When In2GaAlAs4 (P3m1) is calculated with DFT (PBE), the volume is 27 Å³ per atom.

When Nb2TaN3 (C2/m) is calculated with DFT (PBEsol), the density is 10.78 g/cm³, the mean distance to the nearest neighbour is 2.170 Å, the lattice constant a is 10.19 Å, the lattice constant b is 3.050 Å, the lattice constant c is 8.923 Å and the β of the conventional cell is 114.7 °.

We ran PET-OMat-S (machine-learned potential) on La2AsN (P4/mmm) and found that its volume is 25 Å³ per atom.

When Ti2HfCN2 (Immm) (-2.4% biaxial strain in the (100) plane) is calculated with DFT (PBEsol), the longest distance from N to its first shell of neighbours is 2.180 Å and the strain normal to the (100) plane is 1.404 %.